Computed values

RuPt₃ (110) [P4/mmm, #123] (7.7 Å thick film) was studied in PBEsol (remark: doubtful), where its density of electronic states g(E) within roughly 0.2 eV on either side of the Fermi level equals 1.418 states/eV per atom.

Within MS1, NbPtAu (001) [Cmcm, #63] (9.2 Å thick film) is found to have a density of electronic states g(E) within roughly 0.2 eV on either side of the Fermi level of 0.808 states/eV per atom.

The (101) surface of Ru2CoAl3 [P4/mmm] (5.6 Å film) was studied in PBEsol (remark: doubtful), where its density of electronic states g(E) within roughly 0.2 eV on either side of the Fermi level equals 1.070 states/eV per atom.

LiRuO₃ (100) [Pnma, #62] (10.3 Å thick film) was studied in r2SCAN, where its density of electronic states g(E) within roughly 0.2 eV on either side of the Fermi level equals 0.582 states/eV per atom.